Relaxed structures from a DFT study of NO adsorbed on bare rutile SnO2(110)

They can include metastable forms and reference structures, such as a clean host or a free molecule. Learned potentials proposed many of the starting structures, and made any amorphous part.

A slab (NO97Sn48, net moment 1 μB), relaxed in r2SCAN+rVV10 with the first 72 atoms held:
146
Lattice="11.7086 0 0 4.0184 10.9974 0 0 0 30" pbc="T T F"
O 7.163 0.916 5
O 9.784 2.749 5
O 12.405 4.582 5
O 3.318 6.415 5
O 5.939 8.248 5
O 8.56 10.081 5
Sn 5.852 0 6.164
Sn 8.473 1.833 6.164
Sn 11.095 3.666 6.164
Sn 13.716 5.498 6.164
Sn 4.628 7.331 6.164
Sn 7.25 9.164 6.164
O 9.682 0.104 6.285
O 4.644 1.728 6.286
O 12.303 1.937 6.285
O 7.265 3.561 6.286
O 3.216 3.77 6.285
O 9.886 5.394 6.286
O 5.837 5.603 6.285
O 12.507 7.226 6.286
O 8.458 7.436 6.285
O 3.42 9.059 6.286
O 11.079 9.269 6.285
O 6.041 10.892 6.286
Sn 11.706 0 6.57
Sn 2.619 1.833 6.57
Sn 5.24 3.666 6.57
Sn 7.861 5.498 6.57
Sn 10.482 7.331 6.57
Sn 13.104 9.164 6.57
O 7.163 0.916 7.616
O 9.784 2.749 7.616
O 12.405 4.582 7.616
O 3.318 6.415 7.616
O 5.939 8.248 7.616
O 8.56 10.08 7.616
O 11.706 0 8.556
O 2.619 1.833 8.556
O 5.24 3.666 8.556
O 7.861 5.499 8.556
O 10.482 7.332 8.556
O 13.103 9.165 8.556
Sn 7.163 0.916 9.634
Sn 9.784 2.749 9.634
Sn 12.405 4.582 9.634
Sn 3.317 6.415 9.634
Sn 5.939 8.248 9.634
Sn 8.56 10.081 9.634
O 9.226 0.756 9.745
O 5.099 1.077 9.744
O 11.848 2.589 9.745
O 7.72 2.91 9.744
O 2.76 4.421 9.745
O 10.341 4.743 9.744
O 5.381 6.254 9.745
O 12.962 6.576 9.744
O 8.002 8.087 9.745
O 3.875 8.409 9.744
O 10.623 9.92 9.745
O 6.496 10.242 9.744
Sn 1.308 0.916 9.898
Sn 3.929 2.749 9.898
Sn 6.551 4.582 9.898
Sn 9.172 6.415 9.898
Sn 11.793 8.248 9.898
Sn 14.414 10.081 9.898
O 11.706 0 11.166
O 2.619 1.833 11.166
O 5.24 3.666 11.166
O 7.861 5.498 11.166
O 10.482 7.331 11.166
O 13.104 9.164 11.166
O 7.157 0.926 11.727
O 9.777 2.759 11.725
O 12.398 4.591 11.727
O 3.325 6.405 11.727
O 5.946 8.237 11.726
O 8.566 10.07 11.727
Sn 5.852 -0.001 12.994
Sn 8.473 1.831 12.99
Sn 11.096 3.665 12.99
Sn 13.716 5.498 12.995
Sn 4.627 7.331 12.99
Sn 7.25 9.165 12.99
O 4.678 1.667 13.147
O 3.171 3.823 13.149
O 12.552 7.173 13.147
O 11.045 9.328 13.149
O 9.643 0.162 13.155
O 12.262 1.993 13.155
O 7.304 3.513 13.185
Sn 5.231 3.659 13.227
O 9.917 5.34 13.185
Sn 7.861 5.498 13.248
O 5.805 5.656 13.187
Sn 10.492 7.337 13.226
O 8.419 7.484 13.187
O 3.461 9.003 13.153
O 6.08 10.835 13.153
Sn 11.707 -0.001 13.251
Sn 2.615 1.829 13.254
Sn 13.108 9.166 13.254
O 7.16 0.924 14.344
O 9.781 2.754 14.335
O 12.397 4.588 14.345
O 3.324 6.41 14.344
O 5.941 8.244 14.335
O 8.563 10.072 14.344
O 5.206 3.637 15.249
O 10.522 7.354 15.248
O 2.614 1.825 15.283
O 7.863 5.497 15.341
O 13.113 9.167 15.283
O 4.018 10.995 15.279
Sn 7.159 0.918 16.329
Sn 9.793 2.734 16.313
Sn 12.404 4.586 16.33
Sn 3.319 6.409 16.329
Sn 5.93 8.259 16.314
Sn 8.564 10.077 16.33
O 9.179 0.814 16.622
O 5.136 1.024 16.625
O 11.808 2.652 16.622
O 7.761 2.881 16.632
O 2.725 4.472 16.62
Sn 6.482 4.533 16.616
O 10.352 4.693 16.64
O 5.37 6.299 16.624
Sn 9.243 6.463 16.611
O 12.999 6.522 16.625
O 7.963 8.112 16.629
O 3.916 8.341 16.627
O 10.588 9.97 16.62
O 6.545 10.179 16.626
Sn 1.305 0.911 16.731
Sn 3.903 2.729 16.743
Sn 11.822 8.267 16.742
Sn 14.421 10.083 16.731
O 11.706 0.001 17.903
O 2.604 1.823 17.917
O 5.244 3.669 17.882
O 7.851 5.497 17.928
O 10.477 7.329 17.88
O 13.118 9.175 17.918
N 7.839 5.264 19.472
O 8.699 5.799 19.99

A slab (NO97Sn48, net moment 1 μB), relaxed in r2SCAN+rVV10 with the first 72 atoms held:
146
Lattice="11.7086 0 0 4.0184 10.9974 0 0 0 30" pbc="T T F"
O 7.163 0.916 5
O 9.784 2.749 5
O 12.405 4.582 5
O 3.318 6.415 5
O 5.939 8.248 5
O 8.56 10.081 5
Sn 5.852 0 6.164
Sn 8.473 1.833 6.164
Sn 11.095 3.666 6.164
Sn 13.716 5.498 6.164
Sn 4.628 7.331 6.164
Sn 7.25 9.164 6.164
O 9.682 0.104 6.285
O 4.644 1.728 6.286
O 12.303 1.937 6.285
O 7.265 3.561 6.286
O 3.216 3.77 6.285
O 9.886 5.394 6.286
O 5.837 5.603 6.285
O 12.507 7.226 6.286
O 8.458 7.436 6.285
O 3.42 9.059 6.286
O 11.079 9.269 6.285
O 6.041 10.892 6.286
Sn 11.706 0 6.57
Sn 2.619 1.833 6.57
Sn 5.24 3.666 6.57
Sn 7.861 5.498 6.57
Sn 10.482 7.331 6.57
Sn 13.104 9.164 6.57
O 7.163 0.916 7.616
O 9.784 2.749 7.616
O 12.405 4.582 7.616
O 3.318 6.415 7.616
O 5.939 8.248 7.616
O 8.56 10.08 7.616
O 11.706 0 8.556
O 2.619 1.833 8.556
O 5.24 3.666 8.556
O 7.861 5.499 8.556
O 10.482 7.332 8.556
O 13.103 9.165 8.556
Sn 7.163 0.916 9.634
Sn 9.784 2.749 9.634
Sn 12.405 4.582 9.634
Sn 3.317 6.415 9.634
Sn 5.939 8.248 9.634
Sn 8.56 10.081 9.634
O 9.226 0.756 9.745
O 5.099 1.077 9.744
O 11.848 2.589 9.745
O 7.72 2.91 9.744
O 2.76 4.421 9.745
O 10.341 4.743 9.744
O 5.381 6.254 9.745
O 12.962 6.576 9.744
O 8.002 8.087 9.745
O 3.875 8.409 9.744
O 10.623 9.92 9.745
O 6.496 10.242 9.744
Sn 1.308 0.916 9.898
Sn 3.929 2.749 9.898
Sn 6.551 4.582 9.898
Sn 9.172 6.415 9.898
Sn 11.793 8.248 9.898
Sn 14.414 10.081 9.898
O 11.706 0 11.166
O 2.619 1.833 11.166
O 5.24 3.666 11.166
O 7.861 5.498 11.166
O 10.482 7.331 11.166
O 13.104 9.164 11.166
O 7.157 0.926 11.727
O 9.777 2.759 11.726
O 12.397 4.591 11.727
O 3.325 6.406 11.727
O 5.946 8.238 11.726
O 8.566 10.071 11.727
Sn 5.852 0 12.995
Sn 8.473 1.832 12.99
Sn 11.096 3.666 12.99
Sn 13.716 5.498 12.995
Sn 4.627 7.332 12.99
Sn 7.25 9.165 12.99
O 4.678 1.668 13.148
O 3.171 3.823 13.148
O 12.552 7.174 13.148
O 11.044 9.329 13.148
O 9.643 0.162 13.154
O 12.262 1.994 13.154
O 7.304 3.513 13.186
Sn 5.231 3.659 13.226
O 9.917 5.341 13.186
Sn 7.861 5.498 13.248
O 5.805 5.656 13.187
Sn 10.492 7.338 13.227
O 8.419 7.484 13.186
O 3.46 9.003 13.154
O 6.08 10.835 13.154
Sn 11.706 0 13.251
Sn 2.615 1.83 13.254
Sn 13.107 9.167 13.254
O 7.16 0.925 14.344
O 9.781 2.753 14.335
O 12.398 4.587 14.344
O 3.325 6.41 14.344
O 5.941 8.244 14.335
O 8.562 10.073 14.344
O 5.204 3.639 15.248
O 10.52 7.356 15.25
O 11.707 -0.001 15.279
O 2.612 1.827 15.283
O 7.861 5.498 15.341
O 13.111 9.168 15.283
Sn 7.159 0.919 16.33
Sn 9.793 2.737 16.314
Sn 12.404 4.587 16.329
Sn 3.319 6.41 16.33
Sn 5.931 8.261 16.314
Sn 8.564 10.078 16.329
O 9.179 0.816 16.623
O 5.136 1.025 16.623
O 11.808 2.654 16.624
O 7.761 2.883 16.636
O 2.725 4.473 16.622
Sn 6.48 4.533 16.611
O 10.353 4.696 16.629
O 5.371 6.301 16.633
Sn 9.241 6.463 16.617
O 12.999 6.523 16.624
O 7.963 8.114 16.626
O 3.916 8.343 16.625
O 10.588 9.972 16.622
O 6.544 10.181 16.626
Sn 1.303 0.912 16.731
Sn 3.901 2.729 16.742
Sn 11.82 8.266 16.743
Sn 14.419 10.084 16.731
O 11.706 0 17.903
O 2.604 1.822 17.918
O 5.245 3.669 17.88
O 7.867 5.505 17.927
O 10.478 7.328 17.882
O 13.118 9.175 17.917
N 8.006 5.557 19.483
O 7.181 4.972 20.003

A slab (NO97Sn48, net moment 1 μB), relaxed in r2SCAN+rVV10 with the first 72 atoms held:
146
Lattice="11.7086 0 0 4.0184 10.9974 0 0 0 30" pbc="T T F"
O 7.163 0.916 5
O 9.784 2.749 5
O 12.405 4.582 5
O 3.318 6.415 5
O 5.939 8.248 5
O 8.56 10.081 5
Sn 5.852 0 6.164
Sn 8.473 1.833 6.164
Sn 11.095 3.666 6.164
Sn 13.716 5.498 6.164
Sn 4.628 7.331 6.164
Sn 7.25 9.164 6.164
O 9.682 0.104 6.285
O 4.644 1.728 6.286
O 12.303 1.937 6.285
O 7.265 3.561 6.286
O 3.216 3.77 6.285
O 9.886 5.394 6.286
O 5.837 5.603 6.285
O 12.507 7.226 6.286
O 8.458 7.436 6.285
O 3.42 9.059 6.286
O 11.079 9.269 6.285
O 6.041 10.892 6.286
Sn 11.706 0 6.57
Sn 2.619 1.833 6.57
Sn 5.24 3.666 6.57
Sn 7.861 5.498 6.57
Sn 10.482 7.331 6.57
Sn 13.104 9.164 6.57
O 7.163 0.916 7.616
O 9.784 2.749 7.616
O 12.405 4.582 7.616
O 3.318 6.415 7.616
O 5.939 8.248 7.616
O 8.56 10.08 7.616
O 11.706 0 8.556
O 2.619 1.833 8.556
O 5.24 3.666 8.556
O 7.861 5.499 8.556
O 10.482 7.332 8.556
O 13.103 9.165 8.556
Sn 7.163 0.916 9.634
Sn 9.784 2.749 9.634
Sn 12.405 4.582 9.634
Sn 3.317 6.415 9.634
Sn 5.939 8.248 9.634
Sn 8.56 10.081 9.634
O 9.226 0.756 9.745
O 5.099 1.077 9.744
O 11.848 2.589 9.745
O 7.72 2.91 9.744
O 2.76 4.421 9.745
O 10.341 4.743 9.744
O 5.381 6.254 9.745
O 12.962 6.576 9.744
O 8.002 8.087 9.745
O 3.875 8.409 9.744
O 10.623 9.92 9.745
O 6.496 10.242 9.744
Sn 1.308 0.916 9.898
Sn 3.929 2.749 9.898
Sn 6.551 4.582 9.898
Sn 9.172 6.415 9.898
Sn 11.793 8.248 9.898
Sn 14.414 10.081 9.898
O 11.706 0 11.166
O 2.619 1.833 11.166
O 5.24 3.666 11.166
O 7.861 5.498 11.166
O 10.482 7.331 11.166
O 13.104 9.164 11.166
O 7.15 0.929 11.728
O 9.797 2.734 11.727
O 12.416 4.566 11.727
O 3.327 6.396 11.728
O 5.93 8.264 11.728
O 8.55 10.094 11.727
Sn 8.474 1.831 12.996
Sn 11.095 3.664 12.993
Sn 13.716 5.498 12.993
Sn 4.629 7.33 12.997
Sn 7.25 9.163 12.992
Sn 9.871 10.995 12.993
O 9.635 0.154 13.143
O 7.313 3.509 13.139
O 9.93 5.337 13.148
O 5.806 5.664 13.142
O 12.546 7.166 13.148
O 8.421 7.494 13.15
O 3.452 8.995 13.142
O 11.037 9.323 13.149
O 4.668 1.673 13.208
O 12.279 1.99 13.208
Sn 5.253 3.673 13.216
O 3.174 3.81 13.21
Sn 7.869 5.501 13.246
Sn 10.483 7.33 13.247
Sn 13.098 9.159 13.246
O 6.084 10.85 13.206
Sn 15.714 10.987 13.223
Sn 2.619 1.831 13.273
O 7.15 0.925 14.345
O 9.794 2.741 14.342
O 12.411 4.574 14.338
O 3.323 6.396 14.345
O 5.935 8.26 14.342
O 8.556 10.088 14.338
O 5.303 3.704 15.228
O 15.673 10.955 15.236
O 7.889 5.512 15.272
O 10.484 7.328 15.274
O 13.082 9.145 15.271
O 2.623 1.832 15.455
Sn 7.159 0.923 16.333
Sn 9.789 2.735 16.33
Sn 12.396 4.589 16.317
Sn 3.327 6.403 16.334
Sn 5.929 8.257 16.33
Sn 8.566 10.068 16.317
Sn 1.187 0.83 16.631
O 9.18 0.798 16.602
O 11.837 2.626 16.625
Sn 4.064 2.84 16.607
O 7.767 2.862 16.606
O 10.385 4.672 16.616
O 5.357 6.312 16.599
O 13.012 6.507 16.61
O 7.954 8.15 16.612
O 3.901 8.345 16.607
O 10.579 9.985 16.609
O 6.531 10.217 16.631
O 5.109 1.033 16.655
O 2.722 4.439 16.656
Sn 6.625 4.632 16.725
Sn 9.191 6.427 16.729
Sn 11.778 8.234 16.726
Sn 14.348 10.031 16.724
O 5.304 3.715 17.854
O 7.904 5.527 17.917
O 10.485 7.331 17.907
O 13.064 9.136 17.914
O 15.659 10.949 17.862
O 2.031 1.417 18.505
N 3.1 2.139 18.57
O 3.531 2.401 19.645
